First-principles data

Task: estimate the PBEsol result for half-Heusler LiMgP (space group F-43m).
Answer: ΔE_f -0.8 eV atom⁻¹

Q: What does PBE give for intermetallic Ag2Au (space group R-3m, no. 166) (remark: doubtful: it includes the strain energy of another functional's geometry)?
A: The ΔE_f is 0.0 eV atom⁻¹.

Q: What does PBEsol give for hafnium zirconium carbide (HfZr2C3) (space group I4/mmm, no. 139)?
A: The ΔE_f is -1.0 eV atom⁻¹.

Task: estimate the PBEsol result for cubic zirconium(IV) carbide.
Answer: ΔE_f -0.9 eV atom⁻¹
Experiment gives it a formation enthalpy of -47.7 kcal/mol (cubic).

Q: What does rSCAN give for TaSi2C3 (space group I-4m2, no. 119) (remark: doubtful: it includes the strain energy of another functional's geometry)?
A: The ΔE_f is 0.0 eV atom⁻¹.

Task: estimate the PET-OMat-S (machine-learned potential) result for intermetallic W2RhAl5 (space group P4/mmm, no. 123).
Answer: ΔE_f -0.1 eV atom⁻¹

Q: What does PET-MAD-S 1.6 (machine-learned potential) give for zirconium titanium nitride (Zr2TiN) (space group P6_3/mmc, no. 194)?
A: The ΔE_f is -0.9 eV atom⁻¹.

Q: What does PBE give for Na2HgS2 (space group I4/mmm)?
A: The ΔE_f is -0.8 eV atom⁻¹.

Q: What does PBEsol give for CaScGeH (space group P-6m2)?
A: The ΔE_f is -0.6 eV atom⁻¹.

Q: What does r²SCAN give for calcium beryllium phosphide (CaBe2P2) (space group P-3m1, no. 164)?
A: The ΔE_f is -0.9 eV atom⁻¹.

Q: What does r²SCAN give for hafnium molybdenum carbide (HfMoC) (space group R3m, no. 160)?
A: The ΔE_f is -0.4 eV atom⁻¹.

Q: What does PBEsol give for lithium tin phosphide (LiSnP) (space group P4/nmm, no. 129)?
A: The ΔE_f is -0.1 eV atom⁻¹.

Task: estimate the r²SCAN+D3(BJ) result for Ba3Al3Si2GeH3 (space group R3, no. 146) (remark: doubtful: it includes the strain energy of another functional's geometry).
Answer: ΔE_f -0.6 eV atom⁻¹

Q: What does revPBE+D3(BJ) give for sodium aluminum germanide (NaAlGe) (space group P4/nmm, no. 129) (remark: doubtful: it includes the strain energy of another functional's geometry)?
A: The ΔE_f is -0.2 eV atom⁻¹.

Q: What does PET-OMAD-S (machine-learned potential) give for Cu3Au-type AuAg3?
A: The ΔE_f is 0.0 eV atom⁻¹.

Q: What does PBEsol give for cesium rubidium fluoride (CsRb3F4) (space group Pm-3m, no. 221)?
A: The ΔE_f is -2.7 eV atom⁻¹.